Computed values

Formula; Symmetry; System; Theory; Calculated maximum bandgap in the neighbourhood of the Fermi energy [eV]; Calculated electronic gap between occupied and empty levels [eV]
As2 Na2 Th1; P-3m1, no. 164; neutral Na monovacancy, cell size N_atoms = 45; hybrid DFT (HSE06); 1.764; 0.000
ordered InP0.125As0.875; Pm, no. 6; -; B1WC; 0.233; 0.233